DFT results

[RPA@r²SCAN] SiSe (Fm-3m): energy relative to the Cmc21 structure = 474.8 meV/atom